cubic Co3N4 (No. 227)
functional: LDA
D(E) averaged from about 0.4 eV below to about 0.4 eV above E_F: 0.772 states/eV per atom
G_VRH: 72.86 GPa
polycrystalline Young's modulus (Hill): 203.6 GPa
C11: 414.2 GPa
C12: 288.0 GPa
C44: 80.21 GPa

LiLa4AuO8 (Cmmm), +3% uniaxial strain along [001]
functional: GGA-PBEsol
hole effective mass (harmonic mean over directions): 4.106 m0
strain energy per atom: 9.454 meV/atom
uniaxial stress (tension positive): 7.034 GPa

monoclinic LiNbO3 (No. 12), -0.8% uniaxial strain parallel to [010]
functional: LDA
strain energy per atom: 0.384 meV/atom
uniaxial stress (tension positive): -1.336 GPa

hexagonal WN (No. 186)
functional: LDA
remark: doubtful: it includes the strain energy of another functional's geometry
formation energy per atom: -0.4 eV/atom
observed: WN (δ, WC-type, P-6m2): formation enthalpy -24.5 kJ/mol (298 K)

P-Ti3AlC
functional: AM05+SOC
D(E) averaged from about 0.2 eV below to about 0.2 eV above E_F: 0.582 states/eV per atom

rutile HfO2, (001) biaxial strain, ε = +2%
functional: GGA-PBE
wavenumber of the lowest-lying optical phonon at the Brillouin zone centre (negative if imaginary): 94.34 cm^-1
average high-frequency dielectric constant: 4.622
observed: unstrained HfO2 (phase not stated): electronic permittivity 4 (from refractive index squared)

trigonal InGaAlP3 (No. 156), (11-20) biaxial strain, ε = +1.5%
functional: GGA-PBEsol
unit-cell parameter a: 3.990 Å
lattice constant c: 19.70 Å
D_calc: 3.768 g/cm3
nearest-neighbor distance averaged over all atoms: 2.403 Å
shortest center-to-vertex distance in the Ga coordination polyhedron: 2.369 Å
distance from Ga to its farthest first-shell neighbor: 2.431 Å

CaF2-type CoSi2, -1.2% uniaxial strain parallel to [111]
functional: LDA
wavenumber of the lowest-lying optical phonon at the Brillouin zone centre (negative if imaginary): 344.4 cm^-1

orthorhombic In2GaPAs2 (No. 71), at 2 GPa
functional: GGA-PBEsol
D(E) averaged from about 0.2 eV below to about 0.2 eV above E_F: 0.517 states/eV per atom

trigonal GaAl5P6 (No. 156)
functional: SevenNet-0 (machine-learned potential)
atomic volume: 21 Å³/atom

V2Se3S, isolated sheet
functional: LDA
net magnetic moment μ: 0.1 μB per atom

tetragonal Ca3AlN3 (No. 123)
functional: MACE-MPA-0 (machine-learned potential)
G_VRH: 40.69 GPa
polycrystalline Young's modulus (Hill): 103.1 GPa
C11: 154.9 GPa
C12: 36.67 GPa
C13: 44.62 GPa
C33: 108.2 GPa

monoclinic SnGeSiS6 (No. 9), at 3 GPa
functional: LDA
hole effective mass (harmonic mean over directions): 0.761 m0

AgNiAsBr (R3m), at 4.5 GPa
functional: GGA-PBE
relative change in volume ΔV/V_0: -6.670 %

trigonal In2Ga3AlAs6 (No. 156)
functional: PBE+D3(BJ)
remark: doubtful: the gap is so narrow that the bands may be crossed or inverted
calculated lowest direct bandgap: 0.034 eV

In2NAs (P-4m2)
functional: GGA-PBEsol
θ_D^el: 247.9 K